Relaxed structures from a DFT study of interstitial As at the 90° Shockley partial in Si (Fd-3m)

They can include metastable forms and reference structures, such as a clean host or a free molecule. Learned potentials proposed many of the starting structures, and made any amorphous part.

The host after the guest has left (Si576), relaxed in r2SCAN:
576
Lattice="18.8602 -18.9094 0.0129 21.0645 18.9094 -0.0214 0 0 15.3992" pbc="T T T"
Si 19.642 -16.152 0.025
Si 21.83 -15.349 0.023
Si 21.74 -12.992 0.014
Si 17.293 -12.205 0.011
Si 23.924 -12.162 0.01
Si 10.549 -9.868 0.007
Si 17.262 -9.839 0.009
Si 23.901 -9.82 0.004
Si 19.488 -9.055 0.008
Si 19.519 -6.694 0.009
Si 8.26 -5.886 0.011
Si 15.07 -5.898 0.005
Si 21.748 -5.906 0.004
Si 34.815 -3.648 0.034
Si 8.186 -3.512 0.002
Si 15.167 -3.531 0.006
Si 21.852 -3.546 0.003
Si 3.682 -2.759 0.026
Si 17.441 -2.757 0.008
Si 17.736 -0.407 0.019
Si 24.439 -0.415 0.017
Si 36.73 -0.416 0.009
Si 26.755 0.338 -0.007
Si 1.086 0.395 0.049
Si 19.975 0.395 0.011
Si 20.259 2.744 0.012
Si 27.021 2.696 0.022
Si 7.341 2.79 0.004
Si 13.744 2.895 0.019
Si 22.509 3.54 0.017
Si 15.953 3.607 0.011
Si 29.361 5.824 -0.001
Si 16.014 5.943 0.009
Si 22.618 5.899 0.009
Si 31.608 6.64 -0.01
Si 18.227 6.706 0.007
Si 24.863 6.674 0.016
Si 24.894 9.041 0.007
Si 18.25 9.051 0.008
Si 13.846 9.833 0.01
Si 20.457 9.845 0.003
Si 27.128 9.827 0.017
Si 13.823 12.169 0.01
Si 20.424 12.201 0.003
Si 27.103 12.203 0.005
Si 16.024 12.93 0.016
Si 22.632 12.991 0.001
Si 22.54 15.35 0.003
Si 18.108 16.129 0.004
Si 3.351 -0.4 0.093
Si 7.632 0.427 0.077
Si 13.349 0.613 0.269
Si 31.309 0.386 1.3
Si 11.135 0.617 1.26
Si 11.72 -3.429 1.808
Si 30.649 2.649 1.83
Si 10.577 2.869 1.762
Si 16.313 -16.144 1.939
Si 18.518 -15.348 1.946
Si 18.418 -12.993 1.939
Si 25.028 -12.954 1.922
Si 13.946 -12.209 1.934
Si 20.625 -12.207 1.937
Si 20.588 -9.854 1.932
Si 13.916 -9.833 1.927
Si 27.191 -9.805 1.899
Si 9.433 -9.052 1.939
Si 22.794 -9.065 1.932
Si 29.408 -9.068 1.912
Si 16.15 -9.045 1.939
Si 16.176 -6.675 1.941
Si 22.811 -6.723 1.93
Si 29.397 -6.74 1.907
Si 9.436 -6.645 1.929
Si 25.022 -5.967 1.914
Si 18.421 -5.903 1.938
Si 31.572 -5.913 1.932
Si 11.688 -5.83 1.87
Si 25.068 -3.636 1.913
Si 31.54 -3.55 1.891
Si 18.524 -3.542 1.942
Si 27.276 -2.941 1.909
Si 20.776 -2.756 1.933
Si 33.714 -2.784 1.933
Si 14.058 -2.704 1.912
Si 21.031 -0.404 1.937
Si 33.457 -0.428 1.898
Si 23.292 0.388 1.912
Si 23.613 2.735 1.936
Si 4.078 2.763 1.939
Si 16.967 2.751 1.937
Si 19.194 3.54 1.94
Si 25.905 3.488 1.945
Si 32.872 3.507 1.901
Si 6.229 3.612 1.907
Si 12.71 3.732 1.922
Si 19.299 5.895 1.931
Si 25.989 5.862 1.934
Si 32.785 5.88 1.91
Si 12.733 6.04 1.927
Si 28.258 6.601 1.945
Si 14.945 6.749 1.931
Si 21.523 6.692 1.933
Si 8.346 6.778 1.858
Si 28.273 9.01 1.934
Si 14.946 9.08 1.934
Si 21.558 9.052 1.929
Si 17.154 9.838 1.933
Si 23.783 9.841 1.929
Si 17.122 12.176 1.939
Si 23.758 12.207 1.928
Si 19.309 12.989 1.927
Si 25.981 13.007 1.928
Si 19.216 15.342 1.927
Si 21.401 16.144 1.926
Si 21.089 18.504 1.949
Si 4.836 -3.535 1.954
Si 7.059 -2.706 1.96
Si 27.544 -0.638 2
Si 14.529 -0.375 2.015
Si 4.483 0.416 2.011
Si 16.749 0.397 1.969
Si 37.721 0.409 1.953
Si 6.795 -0.339 2.114
Si 29.766 -0.517 2.737
Si 11.231 -0.343 3.466
Si 9.468 3.69 3.696
Si 26.09 -9.072 3.836
Si 12.779 -9.037 3.847
Si 26.087 -6.745 3.848
Si 12.793 -6.636 3.826
Si 10.66 -2.651 3.756
Si 13.682 2.782 3.826
Si 29.4 5.708 3.849
Si 15.991 5.902 3.847
Si 9.451 6.016 3.761
Si 31.622 6.619 3.845
Si 11.642 6.787 3.844
Si 18.24 9.029 3.848
Si 11.636 9.111 3.844
Si 24.914 9.054 3.848
Si 20.445 9.836 3.849
Si 27.155 9.849 3.845
Si 13.839 9.876 3.845
Si 13.809 12.222 3.845
Si 20.417 12.193 3.847
Si 27.15 12.245 3.844
Si 16.009 12.983 3.847
Si 22.622 12.986 3.847
Si 22.524 15.343 3.848
Si 18.106 16.152 3.849
Si 19.643 -16.145 3.876
Si 21.831 -15.343 3.875
Si 15.085 -12.989 3.864
Si 21.734 -12.993 3.864
Si 17.304 -12.203 3.868
Si 23.927 -12.196 3.858
Si 10.549 -9.883 3.86
Si 23.889 -9.854 3.855
Si 17.269 -9.841 3.862
Si 19.492 -9.06 3.861
Si 19.52 -6.701 3.86
Si 28.306 -6.044 3.851
Si 15.056 -5.873 3.866
Si 21.744 -5.914 3.858
Si 8.324 -5.809 3.863
Si 28.277 -3.738 3.854
Si 21.844 -3.56 3.86
Si 34.799 -3.577 3.86
Si 15.129 -3.496 3.873
Si 8.312 -3.392 3.857
Si 3.658 -2.762 3.868
Si 24.072 -2.784 3.854
Si 30.381 -2.784 3.853
Si 17.424 -2.748 3.871
Si 3.339 -0.402 3.882
Si 17.721 -0.398 3.934
Si 24.28 -0.429 3.858
Si 36.649 -0.399 3.871
Si 26.506 0.314 3.856
Si 1.108 0.407 3.87
Si 13.428 0.424 3.905
Si 19.992 0.39 3.897
Si 34.392 0.414 3.863
Si 27.026 2.634 3.855
Si 20.271 2.741 3.863
Si 34.029 2.761 3.853
Si 7.295 2.896 3.86
Si 29.419 3.236 3.853
Si 22.521 3.534 3.858
Si 15.899 3.551 3.854
Si 36.247 3.56 3.852
Si 22.631 5.898 3.853
Si 18.208 6.681 3.852
Si 24.878 6.677 3.851
Si 7.701 0.605 4.13
Si 29.757 -0.498 4.988
Si 9.906 0.609 5.127
Si 10.445 2.854 5.627
Si 11.71 -3.438 5.741
Si 27.536 -0.637 5.719
Si 8.358 6.753 5.713
Si 16.315 -16.146 5.81
Si 18.52 -15.352 5.808
Si 18.42 -12.995 5.798
Si 25.023 -12.943 5.798
Si 13.944 -12.21 5.79
Si 20.627 -12.209 5.794
Si 20.588 -9.855 5.79
Si 13.915 -9.834 5.774
Si 27.196 -9.822 5.758
Si 9.432 -9.058 5.783
Si 16.151 -9.05 5.785
Si 22.795 -9.067 5.783
Si 29.403 -9.055 5.786
Si 9.434 -6.654 5.784
Si 16.18 -6.683 5.782
Si 22.81 -6.724 5.787
Si 29.393 -6.731 5.799
Si 25.02 -5.962 5.781
Si 18.425 -5.909 5.786
Si 31.569 -5.906 5.78
Si 11.681 -5.837 5.764
Si 18.532 -3.55 5.787
Si 25.066 -3.631 5.796
Si 4.82 -3.548 5.781
Si 31.536 -3.543 5.823
Si 27.277 -2.942 5.803
Si 20.784 -2.759 5.791
Si 33.712 -2.783 5.784
Si 7.029 -2.708 5.773
Si 14.018 -2.699 5.821
Si 21.07 -0.41 5.814
Si 33.449 -0.429 5.821
Si 4.315 0.407 5.839
Si 23.316 0.387 5.816
Si 37.748 0.409 5.781
Si 16.95 2.745 5.781
Si 23.617 2.736 5.779
Si 4.076 2.772 5.79
Si 19.184 3.533 5.778
Si 25.907 3.489 5.765
Si 32.871 3.506 5.803
Si 6.234 3.631 5.804
Si 12.658 3.589 5.751
Si 12.701 5.936 5.753
Si 19.295 5.89 5.773
Si 25.99 5.862 5.768
Si 32.784 5.88 5.781
Si 28.258 6.6 5.752
Si 14.912 6.706 5.76
Si 21.52 6.687 5.771
Si 14.93 9.05 5.754
Si 21.556 9.047 5.769
Si 28.271 9.008 5.756
Si 17.141 9.821 5.761
Si 23.78 9.836 5.767
Si 17.117 12.166 5.754
Si 23.752 12.2 5.767
Si 19.306 12.985 5.768
Si 25.971 12.998 5.761
Si 19.218 15.341 5.769
Si 21.407 16.145 5.774
Si 21.134 18.511 5.784
Si 6.526 -0.373 5.892
Si 16.584 0.403 5.852
Si 30.647 2.649 5.879
Si 14.262 -0.337 5.95
Si 31.306 0.387 6.426
Si 9.815 -0.374 7.312
Si 10.409 -2.682 7.598
Si 9.465 3.677 7.587
Si 9.442 6 7.639
Si 19.642 -16.152 7.736
Si 21.83 -15.349 7.73
Si 15.071 -13.001 7.724
Si 21.739 -12.992 7.72
Si 17.292 -12.206 7.723
Si 23.924 -12.162 7.716
Si 10.549 -9.868 7.715
Si 17.262 -9.84 7.717
Si 23.901 -9.82 7.711
Si 12.784 -9.056 7.7
Si 19.488 -9.055 7.715
Si 26.109 -9.038 7.686
Si 12.814 -6.669 7.677
Si 19.519 -6.695 7.717
Si 26.131 -6.698 7.706
Si 8.26 -5.886 7.705
Si 15.069 -5.898 7.709
Si 21.747 -5.906 7.716
Si 28.345 -5.93 7.73
Si 34.814 -3.648 7.682
Si 8.186 -3.512 7.699
Si 15.167 -3.532 7.708
Si 21.852 -3.547 7.723
Si 3.682 -2.76 7.724
Si 17.441 -2.758 7.711
Si 24.088 -2.761 7.728
Si 17.736 -0.408 7.72
Si 24.437 -0.416 7.718
Si 36.73 -0.416 7.712
Si 26.752 0.338 7.732
Si 19.975 0.394 7.71
Si 34.517 0.355 7.73
Si 20.259 2.744 7.703
Si 27.019 2.696 7.689
Si 34.014 2.699 7.745
Si 7.341 2.79 7.703
Si 13.743 2.894 7.712
Si 29.33 3.424 7.727
Si 22.509 3.54 7.695
Si 36.225 3.543 7.723
Si 15.952 3.606 7.699
Si 29.36 5.822 7.699
Si 16.013 5.942 7.687
Si 22.617 5.898 7.695
Si 31.608 6.639 7.702
Si 11.646 6.745 7.676
Si 18.226 6.706 7.694
Si 24.862 6.673 7.686
Si 24.893 9.041 7.689
Si 11.642 9.068 7.681
Si 18.249 9.051 7.688
Si 13.846 9.835 7.672
Si 20.456 9.845 7.693
Si 27.128 9.827 7.674
Si 13.822 12.171 7.673
Si 20.423 12.201 7.693
Si 27.103 12.202 7.681
Si 16.024 12.93 7.674
Si 22.632 12.991 7.695
Si 22.539 15.35 7.698
Si 18.107 16.129 7.69
Si 28.399 -3.583 7.759
Si 3.351 -0.4 7.805
Si 1.086 0.395 7.775
Si 7.632 0.427 7.778
Si 30.613 -2.828 7.869
Si 13.349 0.612 7.965
Si 31.159 -0.62 8.605
Si 11.136 0.615 8.956
Si 11.72 -3.423 9.507
Si 33.369 -0.665 9.5
Si 10.578 2.866 9.459
Si 18.417 -12.997 9.647
Si 25.026 -12.962 9.625
Si 13.893 -12.258 9.644
Si 20.626 -12.203 9.642
Si 13.893 -9.865 9.633
Si 20.597 -9.846 9.637
Si 27.187 -9.823 9.606
Si 16.131 -9.065 9.643
Si 29.4 -9.097 9.621
Si 9.429 -9.037 9.636
Si 22.806 -9.044 9.637
Si 29.403 -6.779 9.636
Si 16.166 -6.688 9.645
Si 22.839 -6.694 9.638
Si 9.436 -6.634 9.628
Si 18.412 -5.909 9.642
Si 25.054 -5.909 9.633
Si 11.687 -5.823 9.569
Si 25.157 -3.559 9.646
Si 4.835 -3.543 9.649
Si 18.515 -3.545 9.647
Si 33.756 -2.965 9.634
Si 20.766 -2.753 9.642
Si 14.057 -2.7 9.611
Si 21.03 -0.401 9.638
Si 23.291 0.398 9.612
Si 23.598 2.748 9.619
Si 4.081 2.757 9.641
Si 16.968 2.76 9.633
Si 32.715 3.382 9.647
Si 19.198 3.546 9.634
Si 25.877 3.52 9.606
Si 6.23 3.606 9.609
Si 12.712 3.728 9.617
Si 32.721 5.797 9.626
Si 19.298 5.902 9.625
Si 25.971 5.891 9.612
Si 12.736 6.034 9.621
Si 14.95 6.736 9.61
Si 21.525 6.692 9.625
Si 28.22 6.687 9.6
Si 8.342 6.765 9.561
Si 14.955 9.062 9.6
Si 21.556 9.052 9.622
Si 28.253 9.066 9.605
Si 17.159 9.829 9.613
Si 23.783 9.836 9.62
Si 17.127 12.165 9.608
Si 23.757 12.203 9.622
Si 19.311 12.982 9.619
Si 25.981 12.999 9.617
Si 19.216 15.333 9.616
Si 21.4 16.138 9.622
Si 16.311 -16.163 9.665
Si 18.514 -15.355 9.659
Si 31.614 -6.074 9.652
Si 27.378 -2.79 9.696
Si 7.057 -2.71 9.658
Si 14.531 -0.371 9.713
Si 27.687 -0.442 9.747
Si 4.486 0.411 9.717
Si 16.749 0.405 9.668
Si 37.669 0.382 9.687
Si 30.368 2.659 9.719
Si 21.059 18.494 9.665
Si 31.591 -3.779 9.755
Si 6.797 -0.343 9.814
Si 29.878 0.358 10.308
Si 11.234 -0.341 11.165
Si 9.469 3.677 11.395
Si 26.099 -9.053 11.536
Si 12.774 -9.031 11.546
Si 26.125 -6.719 11.548
Si 12.792 -6.631 11.526
Si 10.659 -2.648 11.455
Si 13.686 2.785 11.526
Si 15.991 5.913 11.547
Si 29.312 5.939 11.548
Si 9.45 6 11.46
Si 31.594 6.643 11.544
Si 11.643 6.763 11.544
Si 18.237 9.037 11.548
Si 11.64 9.078 11.544
Si 24.908 9.059 11.547
Si 13.868 9.773 11.544
Si 20.447 9.832 11.549
Si 27.146 9.864 11.545
Si 13.86 12.079 11.545
Si 20.413 12.188 11.547
Si 27.144 12.254 11.544
Si 16.036 12.9 11.547
Si 22.621 12.977 11.547
Si 22.519 15.334 11.548
Si 18.122 16.128 11.549
Si 19.654 -16.151 11.576
Si 21.838 -15.343 11.574
Si 15.046 -13.038 11.564
Si 21.739 -12.991 11.564
Si 17.274 -12.229 11.568
Si 23.931 -12.189 11.558
Si 10.547 -9.865 11.56
Si 17.256 -9.861 11.562
Si 23.901 -9.843 11.555
Si 19.483 -9.067 11.561
Si 19.52 -6.705 11.56
Si 28.333 -5.974 11.551
Si 15.052 -5.87 11.566
Si 21.745 -5.905 11.558
Si 8.321 -5.803 11.562
Si 28.488 -3.652 11.554
Si 34.861 -3.682 11.56
Si 15.125 -3.493 11.573
Si 21.851 -3.549 11.559
Si 8.31 -3.389 11.556
Si 3.656 -2.775 11.568
Si 24.078 -2.752 11.554
Si 17.416 -2.742 11.571
Si 30.588 -2.661 11.555
Si 3.336 -0.414 11.581
Si 17.72 -0.391 11.633
Si 24.297 -0.398 11.558
Si 36.508 -0.444 11.57
Si 34.143 0.259 11.562
Si 1.103 0.398 11.57
Si 13.43 0.427 11.604
Si 19.992 0.397 11.597
Si 26.506 0.411 11.556
Si 33.943 2.645 11.553
Si 20.271 2.748 11.562
Si 26.951 2.752 11.554
Si 7.296 2.887 11.56
Si 22.522 3.54 11.558
Si 36.176 3.499 11.552
Si 15.902 3.56 11.553
Si 29.234 3.598 11.553
Si 22.626 5.904 11.552
Si 18.209 6.687 11.551
Si 24.872 6.683 11.55
Si 7.706 0.598 11.83
Si 29.875 0.36 12.813
Si 9.909 0.606 12.829
Si 10.447 2.851 13.33
Si 31.589 -3.775 13.359
Si 11.71 -3.433 13.441
Si 27.378 -2.791 13.415
Si 27.682 -0.441 13.37
Si 37.696 0.382 13.445
Si 30.368 2.662 13.389
Si 8.354 6.739 13.409
Si 16.312 -16.164 13.484
Si 18.516 -15.359 13.494
Si 18.419 -12.999 13.489
Si 25.022 -12.951 13.495
Si 13.893 -12.257 13.479
Si 20.628 -12.204 13.488
Si 13.893 -9.865 13.467
Si 20.597 -9.846 13.485
Si 27.192 -9.841 13.45
Si 16.133 -9.069 13.481
Si 29.395 -9.083 13.477
Si 9.428 -9.042 13.485
Si 22.806 -9.046 13.476
Si 29.4 -6.769 13.47
Si 16.171 -6.696 13.478
Si 22.838 -6.694 13.478
Si 9.433 -6.643 13.484
Si 31.612 -6.07 13.459
Si 18.417 -5.914 13.481
Si 25.052 -5.903 13.463
Si 11.681 -5.829 13.463
Si 4.819 -3.555 13.485
Si 18.525 -3.553 13.481
Si 25.156 -3.554 13.462
Si 33.754 -2.963 13.483
Si 20.774 -2.755 13.482
Si 7.028 -2.712 13.474
Si 14.017 -2.693 13.521
Si 21.071 -0.405 13.513
Si 4.319 0.402 13.531
Si 23.317 0.398 13.516
Si 23.604 2.75 13.495
Si 4.079 2.767 13.487
Si 16.951 2.755 13.485
Si 32.715 3.384 13.456
Si 19.187 3.539 13.482
Si 25.88 3.522 13.504
Si 6.235 3.624 13.502
Si 12.66 3.584 13.455
Si 32.721 5.799 13.464
Si 12.704 5.93 13.459
Si 19.294 5.897 13.478
Si 25.972 5.892 13.49
Si 14.918 6.693 13.48
Si 21.522 6.687 13.478
Si 28.221 6.687 13.497
Si 14.939 9.031 13.487
Si 21.554 9.047 13.475
Si 28.252 9.065 13.484
Si 17.146 9.812 13.481
Si 23.78 9.831 13.476
Si 17.123 12.154 13.484
Si 23.75 12.196 13.472
Si 19.309 12.977 13.475
Si 25.972 12.99 13.471
Si 19.22 15.332 13.479
Si 21.406 16.138 13.478
Si 21.103 18.501 13.467
Si 33.361 -0.665 13.62
Si 6.528 -0.377 13.59
Si 16.584 0.411 13.553
Si 14.263 -0.332 13.651
Si 31.155 -0.618 14.519
Si 9.816 -0.374 15.014
Si 30.612 -2.829 15.247
Si 10.409 -2.683 15.3
Si 9.465 3.677 15.288
Si 9.442 6 15.338
Si 15.071 -13 15.402
Si 12.785 -9.055 15.393
Si 26.108 -9.038 15.372
Si 12.814 -6.669 15.372
Si 26.131 -6.698 15.381
Si 28.345 -5.93 15.379
Si 28.398 -3.584 15.355
Si 24.089 -2.76 15.386
Si 34.517 0.356 15.382
Si 34.014 2.699 15.359
Si 29.332 3.426 15.381
Si 36.225 3.544 15.378
Si 11.646 6.744 15.378
Si 11.642 9.068 15.38
